First-principles data

* Rb2TlInO4 (space group P2/m), -1% biaxial strain in the (010) plane: DFT-HSE06 calculated smallest direct gap 2.744 eV
* MgCdSi2As4 (space group I-4), -1.2% uniaxial strain parallel to [110]: PET-MAD-S 1.6 (machine-learned potential) energy relative to the unstrained cell 0.839 meV/atom, uniaxial stress, positive in tension -0.993 GPa
* zinc blende mercury telluride, (110) in-plane biaxial strain of +1%: PET-OMat-S (machine-learned potential) energy relative to the unstrained cell 1.744 meV/atom, mean in-plane stress, positive in tension 0.717 GPa
* CaTiGa (space group P4/nmm): HSE12s+SOC volume 23.5 Å³ per atom
* Zr3C2 (space group P-3m1), (11-20) in-plane biaxial strain of +1.5%: DFT-PBEsol (remark: without LO-TO splitting) highest zone-center phonon 569 cm⁻¹
* SrNaN (space group I4mm): r2SCANh calculated band gap 1.28 eV
* SnSiAs2 (space group I-42d): DFT-r2SCAN formation energy 0.10 eV per atom
* delta-Al3Ni2, -3% [11-20] uniaxial strain, lateral dimensions fixed: DFT-HSE06 (remark: without LO-TO splitting) highest zone-center phonon 399 cm⁻¹
* PoAlGaTe4 (space group I-4): SCAN+rVV10 (remark: doubtful) electron effective mass 0.44 electron masses
* Pt2AgAu (space group P2/m), +2% (001) biaxial strain, out-of-plane dimension fixed: EAM (force field) energy relative to the unstrained cell 16.91 meV/atom, mean in-plane stress, positive in tension 7.993 GPa
* Ba2SrPbPt2O6 (space group Cm): DFT-PBEsol volume 16.2 Å³ per atom
* NbTaW2Mo4 (space group P4/mmm): DFT-PBEsol bulk modulus 271 GPa